{"formula": "trigonal MgCd2Cl6", "sg": "P-31m", "xc": "PBE0", "remark": "doubtful: it includes the strain energy of another functional's geometry", "mixing energy relative to MgCl2 and CdCl2 in the P-3m1 structure [meV atom⁻¹]": 5.775}